First-principles data

crystal  space group  case  theory  remark  result
underdense amorphous InGaZnO<sub>4</sub> of density 4.75 g/cm³  -  Ga atom (bonded to 4 O; 3.88 Å from the defect) at an O vacancy (charge 0; the missing O was bonded to 1 In, 2 Ga and 1 Zn; nearest metals Ga at 1.6 Å, In at 2.1 Å, Ga at 2.2 Å, Zn at 2.5 Å and Ga at 2.9 Å)  LAK on r²SCAN geometries  such values missed their lab check; a learned potential made the glass  quadrupole interaction constant C_Q of the ⁷¹Ga nucleus 8.8 MHz
amorphous In-Zn oxide (In:Zn = 1:3)  -  O atom (neighbours Zn at 1.88 Å (which has 4 O), Zn at 2.02 Å (5 O), Zn at 2.06 Å (4 O), In at 2.32 Å (4 O); 3.4 Å from the defect) at an O vacancy (charge 0; the missing O was bonded to 1 In and 3 Zn; nearest metals Zn at 1.7 Å, In at 1.9 Å, Zn at 1.9 Å, Zn at 2.2 Å and Zn at 3.0 Å)  HSE06 on r²SCAN geometries  such values missed their lab check; a learned potential made the glass; it may ionize in a larger cell  C_Q(¹⁷O) -2.97 MHz; EFG asymmetry parameter η 0.44
near-interface oxygen vacancy at SiO<sub>2</sub>/4H-SiC(11-20)  -  z = 0.6 Å into a-SiO<sub>2</sub> (z = 0 at interface 1), bonding neighbors: 2 Si  HISS  one site in one model; the same calculation in HSE06 missed its lab check  spacing of the (q/q−1) and (q+1/q) charge transition levels, U_eff = ε(q/q−1) − ε(q+1/q), at q = +1 0.01 eV
4H-silicon carbide  -  defect pair of the N interstitial and Si-site P, 4H polytype, charge 0, Cs symmetry, local vibrational mode: the 2nd highest of 3  DFT (r2SCAN)  may lie within the host's longitudinal optical band  fraction of the mode's kinetic energy on a C atom 1.42 Å from the defect's N atom 0.42; KE(defect N)/KE(mode) 0.28; KE(defect P)/KE(mode) 0.13; angle between the c axis and the displacement of the defect N atom 45 °
amorphous Ga-Zn oxide (Ga:Zn = 1:1)  -  Zn atom (bonded to 4 O; 2.49 Å from the defect) at interstitial H (charge -1; as a hydroxyl; nearest metals Zn at 2.5 Å, Ga at 2.6 Å, Zn at 2.6 Å, Zn at 2.6 Å and Zn at 2.6 Å)  LAK on r²SCAN geometries  such values missed their lab check; a learned potential made the glass; it may ionize in a larger cell; metals trap two of the electrons, and in HSE06 such forms are almost never as stable as charge +1; includes a lasting rearrangement of the glass  ⁶⁷Zn quadrupolar coupling constant C_Q -15.8 MHz
CaTiO<sub>3</sub> (perovskite)  -  biaxially strained (110) film, ε = -2%, Pnma structure, pseudocubic axes a<sub>pc</sub> ≤ b<sub>pc</sub>  r²SCAN+rVV10  not checked against measurements  unit cell parameter a 3.811 angstrom; b 3.811 angstrom; unit-cell edge length c 3.733 angstrom; unit-cell volume per formula unit (V/Z) 54.16 Å^3; mean interoctahedral B–X–B bond angle 153.3 °; maximum angular distortion of the unit cell from 90° 2.3 °
gaseous HfCl(OMe)3  -  name: chlorotrimethoxohafnium  ωB97M-V//ωB97X-D3(BJ)  -  ΔE<sub>relax</sub> (cation, neutral geometry → cation geometry) -0.55 eV
(CH<sub>3</sub>)<sub>3</sub>CNH + O → (CH<sub>3</sub>)<sub>3</sub>CN + OH reaction with all species adsorbed on Mo(110)  -  -  harmonic transition-state theory on RPBE//rev-vdW-DF2  -  log10 of the forward rate coefficient in s⁻¹ per surface site at 200 °C, for unit coverages of the reactants 3.2; log10 of the forward rate coefficient in s⁻¹ per surface site at 300 °C, for unit coverages of the reactants 5.0; log10 of the forward rate coefficient in s⁻¹ per surface site at 400 °C, for unit coverages of the reactants 6.2; log10 of the reverse reaction rate per site in s⁻¹ at unit coverages and 300 °C 5.0
amorphous-phase Al<sub>2</sub>O<sub>3</sub>  -  reaction Al-O + H2S → Al-SH + H-O of one molecule with one Al-O bond, breaking one 1.88 Å bond picked so that both TS and product lie low in energy, where the target Al has 5 bonds to O and the outgoing O has 3 to Al, the breaking one meeting the others at 94° and 131°  r²SCAN+rVV10  a learned potential made the glass; the attacked bond doesn't fully break  calculated cell bandgap at the Γ point after the reaction 4.25 eV
the reaction (EtCp)* + O* → cyclo[C(CHCH3)CHCHCHCH]* + OH* on Ir(211)  -  -  r²SCAN+rVV10//rev-vdW-DF2  the same calculation in rev-vdW-DF2 missed its lab check  activation energy relative to the separately adsorbed reactants 1.75 eV
monoclinic HfO2  P21/c  As on O's site, in its lowest form at each charge  DD-r²SCAN  not checked against measurements  defect relaxation volume in charge state +1 at E<sub>F</sub> = E<sub>VBM</sub> 8.5 Å^3; trace of the relaxation volume tensor for q = +1, E<sub>F</sub> at the CBM 9.7 Å^3; change in formation energy per unit tensile biaxial strain in the (001) plane for charge state +1 with the Fermi level at the valence band maximum -313 meV/%; slope of defect formation energy vs. tensile strain, uniaxial stress along [100], charge +1, Fermi level at the valence band edge -59 meV/%
Si(100)-(2×1), with one F on each dimer atom  -  etch step (*Si)SiF3 + HCl(g) → *SiH + SiClF3(g) (HCl breaking the last Si-Si back bond; once the site has reacted with 2 F2), 1.18 nm² cell  rev-vdW-DF2//r²SCAN+rVV10  not checked against measurements; may include the relief of strain in an etched pit  E<sub>rxn</sub> (non-interacting products minus non-interacting reactants) -0.90 eV; ΔE<sub>rxn</sub> from isolated reactants to adsorbed products (before desorption) -1.27 eV; energy required to desorb the volatile reaction product 0.37 eV
Ba-substituted polar orthorhombic ZrO<sub>2</sub> with Ba on 3.12% of cation sites and 1.56% of the O sites vacant to compensate it  -  polar-phase (111) in-plane lattice, ε<sub>∥</sub> = -3%, this phase in its lowest-energy epitaxial orientation, single quasirandom Zr<sub>31</sub>BaO<sub>63</sub> supercell  DFT (PBEsol)  not checked against measurements  shortest axis of the pseudocubic unit cell 5.002 angstrom; pseudocubic lattice parameter b<sub>pc</sub>, with a<sub>pc</sub> ≤ b<sub>pc</sub> ≤ c<sub>pc</sub> 5.044 angstrom; longest pseudocubic axis 5.208 angstrom
CH3CCHC(CH2)O adsorbed on Al/Co-terminated CoAl(110)  -  -  rev-vdW-DF2  this method missed its lab check  E<sub>form</sub> (ref. CH<sub>4</sub>(g), H<sub>2</sub>O(g), H<sub>2</sub>(g)) 4.36 eV
ReOCl<sub>2</sub>⁺ → O⁺ + ReCl<sub>2</sub> in the gas phase  -  -  ωB97M-V//ωB97X-D3(BJ)  not checked against measurements; a ground state's spin is unsure  ΔE of dissociation at 0 K 11.05 eV
gas-phase reaction ReI5 → ReI4 + I  -  -  a collision-limit estimate on ωB97M(2)//PBE0-D3(BJ)  not checked against measurements; a ground state's spin is unsure  log10 of an upper bound on the high-pressure rate constant in s⁻¹ at 200 °C 1.2; log10 of an upper bound on the high-pressure rate constant in s⁻¹ at 300 °C 4.0; log10 of an upper bound on the high-pressure rate constant in s⁻¹ at 400 °C 5.9
gas-phase reaction SbH2(iPr) → SbH + C3H8  -  -  r²SCAN-D4//PBE0-D3(BJ)  not checked against measurements  ΔH<sub>rxn</sub> at 298 K 59.5 kJ/mol
Y,Ta-codoped polar orthorhombic ZrO<sub>2</sub> (Pca2₁) with 6.25% Y and 6.25% Ta on the cation sites  -  polar-phase (001) in-plane lattice, ε<sub>∥</sub> = +2%, this phase in its lowest-energy epitaxial orientation, single quasirandom Zr<sub>28</sub>Y<sub>2</sub>Ta<sub>2</sub>O<sub>64</sub> supercell  DFT-LDA  not checked against measurements  energy relative to the polar orthorhombic Pca2_1 film -9.5 meV per formula unit
amorphous 2:1:2 indium-gallium-zinc oxide  -  Zn atom (bonded to 4 O; 3.93 Å from the defect) at interstitial H (charge +1; as a hydroxyl; nearest metals In at 2.5 Å, Zn at 2.7 Å, In at 2.8 Å, Ga at 2.9 Å and In at 3.1 Å)  DFT (r2SCAN)  not checked against measurements; a learned potential made the glass; without the cell's charged background, about 0.2 eV higher per unit of positive charge; with the core hole its sign may differ  initial-state Zn 1s core-level binding energy shift relative to the Zn average in the defect-free film -0.09 eV; initial-state contribution to the Zn 1s binding energy shift, referenced to the same atom with no defect present 0.07 eV
Ru(0001) (clean surface)  -  HfCl4 adsorbed on a full inhibitor layer of isopropanol (bound by iPrOH → C3H7O* + ½ H2; 3.8 per nm²), less one molecule per cell,, slab cell with a surface area of 1.57 nm²  transition-state theory on rev-vdW-DF2//r²SCAN+rVV10  not checked against measurements; the inhibitors move aside, over an unknown barrier; with estimated vibrations  Arrhenius E<sub>des</sub> for intact molecular desorption at 250 °C 2.82 eV; log10 of the first-order rate constant for molecular desorption in s⁻¹ at 150 °C -16.7; log10 of the first-order rate constant for molecular desorption in s⁻¹ at 250 °C -10.2; log10 of the first-order rate constant for molecular desorption in s⁻¹ at 350 °C -5.9
gallium arsenide  -  defect pair of an As vacancy and Ga-site Si, total magnetic moment 0 μB for q = 0 and 1 μB for q = -1  HISS  the same atoms are lower as another defect; such values missed their lab check  Franck–Condon relaxation energy in charge state 0 after a vertical transition from charge state -1 0.41 eV; Huang–Rhys factor for lattice relaxation after the charge-state change -1 → 0, evaluated in charge state 0 32; effective vibrational quantum ħΩ at charge 0 along the generalized coordinate Q between charge states 0 and -1 12 meV; Franck–Condon relaxation energy in charge state -1 after a vertical transition from charge state 0 0.51 eV; Huang–Rhys factor for lattice relaxation after the charge-state change 0 → -1, evaluated in charge state -1 38; effective vibrational quantum ħΩ at charge -1 along the generalized coordinate Q between charge states 0 and -1 13 meV
amorphous SiO2 with 4.1 OH per nm²  -  reaction O-H* + ZrCl4 → O-ZrCl3* + HCl at a full inhibitor layer of (dimethylamino)trimethylsilane (bound by SiMe3(NMe2) + H* → SiC3H9* + C2H7N; 2.8 per nm²), 1.45 nm² cell, gas at 10 Pa  transition-state theory on ωB97M-V//r²SCAN+rVV10  not checked against measurements; one patch of a glass that a learned potential made; the slab has a lower form; with estimated vibrations  log10 of the site-normalised net rate (s⁻¹) at 150 °C, parallel reactions not considered -5.9; log10 of the site-normalised net rate (s⁻¹) at 250 °C, parallel reactions not considered -5.0; log10 of the site-normalised net rate (s⁻¹) at 350 °C, parallel reactions not considered -4.4
Al<sub>2</sub>O<sub>3</sub>/Al<sub>0.25</sub>Ga<sub>0.75</sub>N(0001)  -  N atom (bonded to 3 Al at 1.91 to 1.95 Å and 1 Ga at 1.97 Å; 3.5 Å into the Al0.25Ga0.75N from the interface at the N face (000-1) of Al0.25Ga0.75N) in a stack  r²SCAN ΔSCF on HSE06 geometries  atoms' shifts narrowly missed their lab check; one small model of the interface; the glass has partly ordered  N 1s chemical shift from the average binding energy in the bulk-like region of the Al<sub>0.25</sub>Ga<sub>0.75</sub>N -0.08 eV
additional molybdenum atom in the amorphous GeO<sub>2</sub> matrix  -  charge +2, Fermi level at the gap centre, ⟨lowest-energy site⟩ averaged over the simulation cells  PBEsol on r²SCAN geometries  not checked against measurements; a learned potential made the glass  dissolution energy relative to bulk Mo -0.56 eV; solution energy relative to a free molybdenum atom -7.68 eV